Simulation summary

Task: estimate the r2SCAN result for K3CuMg2Cl9 (C2/m).
Answer: distance to the next valence band of its spin 0.34 eV

Q: What does r2SCAN give for BaLaPd10 (Pmmm)?
A: The unscreened plasma energy of free electrons is 3.86 eV, the least unscreened plasma energy over polarisations is 2.98 eV, the lowest plasmon is 7.58 eV, the plasmonic quality −ε1/ε2 at 633 nm is 0.17, the sunlight absorbed by an opaque piece is 40 % and the daylight through a 10 nm film is 24 %.

Task: estimate the r2SCAN result for orthorhombic InCuRuSc (Pmmm).
Answer: plasma frequency 5.19 eV, rms Fermi velocity 5.78 ×10⁵ m/s, resistivity times mean free path 11.2 ×10⁻¹⁶ Ω m², lowest plasma frequency 4.57 eV, highest plasma frequency 5.54 eV and resistivity times mean free path along best axis 10.3 ×10⁻¹⁶ Ω m²

Q: What does r2SCAN give for orthorhombic PdCuLiO4 (Imma)?
A: The Neel temperature is 112 K, the mean field temperature is 215 K, the Curie Weiss temperature is 60 K, the magnon bandwidth is 119 meV, the fastest magnon speed is 13 km/s and the slowest magnon speed is 7.2 km/s.